formula & symmetry & case & measured & theory & remark & result \\
\hline
tetragonal HfAu$_{2}$ intermetallic & I4/mmm & pressure: 8 GPa & - & PBE & - & wavenumber of the lowest-lying optical phonon at the Brillouin zone centre (negative if imaginary) 115.5 cm⁻¹ \\
MgGeN2 & R3m & at 15 GPa & - & PET-OMAD-S (machine-learned potential) & - & wavenumber of the lowest-lying optical phonon at the Brillouin zone centre (negative if imaginary) 128.8 cm⁻¹ \\
trigonal palladium cobalt silicide (PdCo$_{2}$Si$_{6}$) & P$\bar{3}$m1 & - & - & SevenNet-0 (machine-learned potential) & - & wavenumber of the lowest-lying optical phonon at the Brillouin zone centre (negative if imaginary) 52.37 cm⁻¹ \\
orthorhombic FePI & Pmn2$_{1}$ & constrained to the FeAsI lattice & - & SevenNet-0 (machine-learned potential) & - & wavenumber of the lowest-lying optical phonon at the Brillouin zone centre (negative if imaginary) 83.24 cm⁻¹ \\
orthorhombic thallium rubidium gold oxide (TlRbAu$_{2}$O$_{4}$) & Amm2 & - & - & MACE-MPA-0+D3(BJ) (machine-learned potential) & doubtful: it relaxed to a cell whose proportions differ from the given one's by over 8% & wavenumber of the lowest-lying optical phonon at the Brillouin zone centre (negative if imaginary) 39.67 cm⁻¹ \\
rhombohedral scandium indium aluminum oxide (ScInAl$_{2}$O$_{6}$) & R3 & - & - & MACE-MPA-0 (machine-learned potential) & - & wavenumber of the lowest-lying optical phonon at the Brillouin zone centre (negative if imaginary) 166.3 cm⁻¹ \\
LiCuHf4S8 & F-43m & - & - & SevenNet-l3i5 (machine-learned potential) & - & wavenumber of the lowest-lying optical phonon at the Brillouin zone centre (negative if imaginary) 49.85 cm⁻¹ \\
Zn3SiO5 & R3m & - & - & rigid-ion Morse (force field) & - & wavenumber of the lowest-lying optical phonon at the Brillouin zone centre (negative if imaginary) -134.0 cm⁻¹ \\
cubic NiCu$_{3}$ intermetallic & Pm$\bar{3}$m & - & - & CHGNet 0.3.0 (machine-learned potential) & - & wavenumber of the lowest-lying optical phonon at the Brillouin zone centre (negative if imaginary) 133.4 cm⁻¹ \\
tetragonal barium orthotitanate & I4/mmm & - & Ba2TiO4 (P21/c): refractive index = 1.954 (at 589 nm, greatest principal value) & PBE & - & wavenumber of the lowest-lying optical phonon at the Brillouin zone centre (negative if imaginary) -168.4 cm⁻¹; direction-averaged optical dielectric constant 5.189; mean long-wavelength refractive index 2.278 \\
CaF2-type cobalt disilicide & - & (001) in-plane biaxial strain of -3%, no out-of-plane cell relaxation & - & r2SCAN & - & wavenumber of the lowest-lying optical phonon at the Brillouin zone centre (negative if imaginary) 361.1 cm⁻¹ \\
Ge2CO2 & I-4m2 & -0.8% biaxial strain in the (001) plane & - & PBE+D3(BJ) & - & wavenumber of the lowest-lying optical phonon at the Brillouin zone centre (negative if imaginary) 160.6 cm⁻¹; direction-averaged optical dielectric constant 4.920 \\
PbSi3C4 & P3m1 & -0.75% uniaxial strain along [11-20] & - & PBE & - & wavenumber of the lowest-lying optical phonon at the Brillouin zone centre (negative if imaginary) 90.08 cm⁻¹ \\
tetragonal lanthanum bismuth gallium oxide (LaBiGa$_{2}$O$_{6}$) & P4/mmm & - & - & PBE & - & wavenumber of the lowest-lying optical phonon at the Brillouin zone centre (negative if imaginary) -167.2 cm⁻¹; direction-averaged optical dielectric constant 6.606; mean long-wavelength refractive index 2.570; refractive index difference n$_{e}$ − n$_{o}$ -0.057 \\
monoclinic MgHfSi$_{2}$O$_{7}$ & C2 & - & - & MACE-MPA-0 (machine-learned potential) & - & wavenumber of the lowest-lying optical phonon at the Brillouin zone centre (negative if imaginary) -31.56 cm⁻¹ \\
cubic cadmium magnesium selenide (Cd$_{3}$MgSe$_{4}$) & P$\bar{4}$3m & - & - & PBEsol & - & wavenumber of the lowest-lying optical phonon at the Brillouin zone centre (negative if imaginary) 40.78 cm⁻¹ \\